CsYS2 in R-3m / r²SCAN+rVV10 / density: 4.14 g/cc / ΔE vs. competing phases: -109 meV/atom / crystal binding energy relative to isolated atoms: 5.00 eV/atom
tetragonal SrPr₄Sn₁₅C in P4/mmm, without spin polarization / DFT (r2SCAN) / density: 7.30 g/cc / D(E_F): 0.384 per eV per atom
triclinic Zr₁₅ReO₃₂ in P1 / DFT (r2SCAN) / density: 6.06 g/cc / ΔE vs. competing phases: 30 meV/atom / crystal binding energy relative to isolated atoms: 7.41 eV/atom
hexagonal Y₅Sn₃ in P6₃/mcm / DFT (r2SCAN) / density: 5.80 g/cc / ΔE vs. competing phases: -84 meV/atom / crystal binding energy relative to isolated atoms: 4.66 eV/atom / D(E_F): 0.51 per eV per atom
tetragonal ordered Mg₀.₂Hg₀.₈Te in I4̄m2 / r²SCAN+rVV10 / density: 7.06 g/cc / ΔE vs. competing phases: 7 meV/atom / crystal binding energy relative to isolated atoms: 2.06 eV/atom
tetragonal AgCuCdSiS₄ in I4̄ / DFT (r2SCAN) / density: 4.44 g/cc / ΔE vs. competing phases: 11 meV/atom / crystal binding energy relative to isolated atoms: 3.64 eV/atom
trigonal Ba₃Sr₂Ta₄O₁₅ in P3̄m1 / DFT (r2SCAN) / density: 7.72 g/cc / ΔE vs. competing phases: 24 meV/atom / crystal binding energy relative to isolated atoms: 6.80 eV/atom
Ca2Nd2FeNb3O14 in P2/c / r²SCAN+U / density: 5.42 g/cc / ΔE vs. competing phases: 28 meV/atom
trigonal Sr₂Bi₂S₅ in P3̄m1 / DFT (r2SCAN) / density: 5.07 g/cc / ΔE vs. competing phases: 53 meV/atom / crystal binding energy relative to isolated atoms: 3.84 eV/atom
triclinic Ti₄SnO₁₀ in P1, without spin polarization / DFT (r2SCAN) / density: 4.82 g/cc / crystal binding energy relative to isolated atoms: 6.37 eV/atom
Li3Mg4In in R-3m / DFT (r2SCAN) / density: 2.39 g/cc / ΔE vs. competing phases: 32 meV/atom / D(E_F): 0.27 per eV per atom
Y5S7 in C2/m / DFT (r2SCAN) / density: 4.04 g/cc / ΔE vs. competing phases: 1 meV/atom / crystal binding energy relative to isolated atoms: 5.84 eV/atom / D(E_F): 0.12 per eV per atom; vs experiment: density = 4.18 g/cm³ (X-ray)
hausmannite (Mn₃O₄) / r²SCAN+U+rVV10 / density: 4.85 g/cc / ΔE vs. competing phases: -50 meV/atom; vs experiment: density = 4.84 g/cm³ (hausmannite (alpha))
tetragonal Sr₈Sb₅Cl in I4̄ / r²SCAN+rVV10 / density: 4.60 g/cc / ΔE vs. competing phases: 34 meV/atom / crystal binding energy relative to isolated atoms: 3.66 eV/atom
SrLaAl3O7 in Cmm2 / DFT (r2SCAN) / density: 4.28 g/cc / ΔE vs. competing phases: 1 meV/atom / crystal binding energy relative to isolated atoms: 6.47 eV/atom
Ba3Lu4O9 in R3 / r²SCAN+rVV10 / density: 8.16 g/cc / ΔE vs. competing phases: -7 meV/atom / crystal binding energy relative to isolated atoms: 6.72 eV/atom
tetragonal AgHg₂InTe₄ in I4̄2m / r²SCAN+rVV10 / density: 6.91 g/cc / ΔE vs. competing phases: 1 meV/atom / crystal binding energy relative to isolated atoms: 2.41 eV/atom
tetragonal ordered MgTe₀.₈S₀.₂ in I4̄ / r²SCAN+rVV10 / density: 3.57 g/cc / crystal binding energy relative to isolated atoms: 3.35 eV/atom
triclinic Y₁₆Mo₁₅O₄₈Te in P1̄ / r²SCAN+U / density: 6.23 g/cc / ΔE vs. competing phases: 61 meV/atom
orthorhombic YZrB₄ in Pmmm / DFT (r2SCAN) / density: 5.53 g/cc / ΔE vs. competing phases: 23 meV/atom / crystal binding energy relative to isolated atoms: 6.59 eV/atom / D(E_F): 0.20 per eV per atom
2H-MoTe₂ / r²SCAN+rVV10 / density: 7.57 g/cc / ΔE vs. competing phases: -79 meV/atom / crystal binding energy relative to isolated atoms: 3.98 eV/atom; vs experiment: density = 7.7 g/cm³ (hexagonal, 298 K), cohesive energy = 4.05 eV per atom (heats of formation)
rhombohedral GdNi₁₂B₆ in R3̄m / DFT (r2SCAN) / density: 8.18 g/cc / ΔE vs. competing phases: -41 meV/atom / crystal binding energy relative to isolated atoms: 5.50 eV/atom / D(E_F): 0.47 per eV per atom
Nb3Ge2 in P4/mbm / DFT (r2SCAN) / density: 8.41 g/cc / ΔE vs. competing phases: 42 meV/atom / crystal binding energy relative to isolated atoms: 5.89 eV/atom / D(E_F): 0.61 per eV per atom
PbNbSe2 in P63/mmc / r²SCAN+rVV10 / density: 7.84 g/cc / ΔE vs. competing phases: -18 meV/atom / crystal binding energy relative to isolated atoms: 4.66 eV/atom / D(E_F): 0.45 per eV per atom
orthorhombic SrY₂O₄ in Pnma / DFT (r2SCAN) / density: 5.34 g/cc / ΔE vs. competing phases: -11 meV/atom / crystal binding energy relative to isolated atoms: 6.67 eV/atom; vs experiment: density = 5.28 g/cm³ (ceramic, 298 K, bulk density of sintered sample, 98.8% dense)
Ta2GaSi in P63/mmc, no spin / DFT (r2SCAN) / density: 10.98 g/cc / crystal binding energy relative to isolated atoms: 5.89 eV/atom / D(E_F): 0.477 per eV per atom
GaAlSb2 in I-42d / r²SCAN+rVV10 / density: 4.90 g/cc / ΔE vs. competing phases: 3 meV/atom / crystal binding energy relative to isolated atoms: 3.30 eV/atom
orthorhombic Ba₂BiSb₂ in Immm / r²SCAN+rVV10 / density: 6.60 g/cc / ΔE vs. competing phases: -4 meV/atom / crystal binding energy relative to isolated atoms: 3.54 eV/atom / D(E_F): 0.43 per eV per atom
Ba4TiN4 in P-1 / DFT (r2SCAN) / density: 5.68 g/cc / ΔE vs. competing phases: 44 meV/atom / crystal binding energy relative to isolated atoms: 4.58 eV/atom
monoclinic Sr₂Pd₂Sb in C2/c / r²SCAN+rVV10 / density: 6.86 g/cc / ΔE vs. competing phases: 57 meV/atom / crystal binding energy relative to isolated atoms: 3.98 eV/atom / D(E_F): 0.40 per eV per atom
rhombohedral CdIn₄Sb₄S in R3m / r²SCAN+rVV10 / density: 5.51 g/cc / ΔE vs. competing phases: 36 meV/atom / crystal binding energy relative to isolated atoms: 2.90 eV/atom
triclinic Na₆MgZr₃Si₂O₈(PO₄)₄ in P1 / r²SCAN+rVV10 / density: 3.23 g/cc / ΔE vs. competing phases: 37 meV/atom / crystal binding energy relative to isolated atoms: 5.85 eV/atom